Computed values

Crystal, Symmetry, Case, Theory, CBM depth below vacuum [eV]
α-ZrI2, P21/m, "sheet, 4 layers", LDA, 3.88